| Formula | Symmetry | Case | Method | Remark | Result | experimental value |
|---|---|---|---|---|---|---|
| PFeNi2O6 | R3 | - | MACE-MPA-0 (machine-learned potential) | - | lowest optical phonon frequency at Γ (imaginary shown as negative) 168.8 cm^-1 | - |
| YSc2N3 | Immm | pressure: 6 GPa | r2SCAN meta-GGA | - | lowest optical phonon frequency at Γ (imaginary shown as negative) 190.6 cm^-1 | - |
| InY4AlN6 | P3m1 | - | PET-OMat-S (machine-learned potential) | - | lowest optical phonon frequency at Γ (imaginary shown as negative) 55.90 cm^-1 | - |
| InGaN2 | P3m1 | +3.6% shear strain between [0001] and [1-100] | GFN1-xTB (tight binding) | - | lowest optical phonon frequency at Γ (imaginary shown as negative) 78.44 cm^-1 | - |
| ZrHfO4 | P-4m2 | +2% biaxial strain in the (001) plane, other dimensions held | DFT (PBE) | - | lowest optical phonon frequency at Γ (imaginary shown as negative) -53.42 cm^-1 | - |
| Ge2Bi2Te5 | Cm | - | SevenNet-l3i5 (machine-learned potential) | - | lowest optical phonon frequency at Γ (imaginary shown as negative) -75.38 cm^-1 | - |
| LiZnN | F-43m | - | PW91 | - | lowest optical phonon frequency at Γ (imaginary shown as negative) 319.6 cm^-1 | - |
| HgZnSeTe | R3m | - | PET-MAD-S 1.6 (machine-learned potential) | - | lowest optical phonon frequency at Γ (imaginary shown as negative) 30.22 cm^-1 | - |
| VHfCN | R3m | - | SevenNet-l3i5 (machine-learned potential) | - | lowest optical phonon frequency at Γ (imaginary shown as negative) 145.1 cm^-1 | - |
| In4GaAlAs6 | P3m1 | - | DFT (PBEsol) | - | lowest optical phonon frequency at Γ (imaginary shown as negative) 28.84 cm^-1 | - |
| MoPtS4 | P-6m2 | - | GFN1-xTB (tight binding) | doubtful: it relaxed to a cell whose proportions differ from the given one's by over 8% | lowest optical phonon frequency at Γ (imaginary shown as negative) -111.9 cm^-1 | - |
| rhombohedral GeTe | - | - | MACE-MPA-0 (machine-learned potential) | - | lowest optical phonon frequency at Γ (imaginary shown as negative) 109.5 cm^-1 | - |
| Li2BiVS6 | R-3 | - | PET-OMat-S (machine-learned potential) | - | lowest optical phonon frequency at Γ (imaginary shown as negative) -145.2 cm^-1 | - |
| Cu2O | Pn-3m | - | r2SCAN meta-GGA | - | lowest optical phonon frequency at Γ (imaginary shown as negative) 72.05 cm^-1 | - |
| ScYO3 | P3m1 | - | DFT (PBE) | - | lowest optical phonon frequency at Γ (imaginary shown as negative) 148.9 cm^-1; mean electronic dielectric constant ε_∞ 4.756; long-wavelength refractive index n_∞ averaged over polarisation directions 2.181; linear birefringence (e-ray index minus o-ray index) -0.069 | - |
| MgBi2HfO6 | R3 | - | MACE-MPA-0 (machine-learned potential) | - | lowest optical phonon frequency at Γ (imaginary shown as negative) 70.90 cm^-1 | - |
| MgSnCSe | R3m | uniaxially strained by -2.4% along [11-20] | MACE-MPA-0 (machine-learned potential) | - | lowest optical phonon frequency at Γ (imaginary shown as negative) 88.71 cm^-1 | - |
| Ba2Hf2O5S | Pmmm | - | MACE-MPA-0 (machine-learned potential) | - | lowest optical phonon frequency at Γ (imaginary shown as negative) -224.2 cm^-1 | - |
| HfSSe | P3m1 | -3% uniaxial strain along [0001] | PBE+D3(BJ) | - | lowest optical phonon frequency at Γ (imaginary shown as negative) 112.5 cm^-1 | - |
| LaYAl2O6 | Imm2 | - | MACE-MPA-0 (machine-learned potential) | - | lowest optical phonon frequency at Γ (imaginary shown as negative) 50.08 cm^-1 | - |
| SrCaZr2O6 | Imm2 | - | DFT-LDA | - | lowest optical phonon frequency at Γ (imaginary shown as negative) -42.77 cm^-1; mean electronic dielectric constant ε_∞ 4.667; long-wavelength refractive index n_∞ averaged over polarisation directions 2.160 | - |
| LaScF6 | P2/m | - | DFT (PBE) | - | lowest optical phonon frequency at Γ (imaginary shown as negative) -221.4 cm^-1; mean electronic dielectric constant ε_∞ 2.640 | - |
| MoSeTe | P-6m2 | - | DFT-LDA | - | lowest optical phonon frequency at Γ (imaginary shown as negative) 28.79 cm^-1 | - |
| SbAl5PAs5 | Cm | - | MACE-MPA-0 (machine-learned potential) | - | lowest optical phonon frequency at Γ (imaginary shown as negative) 37.13 cm^-1 | - |
| tetragonal perovskite BaTiO3 | - | +2.4% [001] uniaxial strain, lateral dimensions fixed | SevenNet-0+D3(BJ) (machine-learned potential) | - | lowest optical phonon frequency at Γ (imaginary shown as negative) -77.87 cm^-1 | - |
| GeSi3 | Fmm2 | - | DFT (PBE) | - | lowest optical phonon frequency at Γ (imaginary shown as negative) 124.6 cm^-1 | - |
| 2H-WSe2 | - | +2% (0001) biaxial strain | DFT-LDA | - | lowest optical phonon frequency at Γ (imaginary shown as negative) 23.98 cm^-1 | - |
| Pb4SSe2Te | R3m | - | PET-OMat-S (machine-learned potential) | - | lowest optical phonon frequency at Γ (imaginary shown as negative) 18.39 cm^-1 | - |
| rutile-type ZrO2 | - | - | DFT (PBEsol) | - | lowest optical phonon frequency at Γ (imaginary shown as negative) 114.5 cm^-1; mean electronic dielectric constant ε_∞ 5.150; long-wavelength refractive index n_∞ averaged over polarisation directions 2.269; linear birefringence (e-ray index minus o-ray index) 0.140 | ZrO2 (baddeleyite, P21/c): size of the birefringence = 0.07 (single crystal, at 589 nm); ZrO2 (phase not stated): refractive index = 2.1 (at 633 nm); ZrO2 (tetragonal, P42/nmc): electronic permittivity = 4.9 (orientation average) |
| GeSn2N4 | P21/m | - | MACE-MPA-0 (machine-learned potential) | - | lowest optical phonon frequency at Γ (imaginary shown as negative) 59.67 cm^-1 | - |
| FeNi2 | I4/mmm | lattice parameters set to PtNi2 values | PET-OMat-S (machine-learned potential) | - | lowest optical phonon frequency at Γ (imaginary shown as negative) 144.0 cm^-1 | - |
| ferroelectric LiNbO3 | R3c | - | MACE-MPA-0 (machine-learned potential) | - | lowest optical phonon frequency at Γ (imaginary shown as negative) 128.9 cm^-1 | - |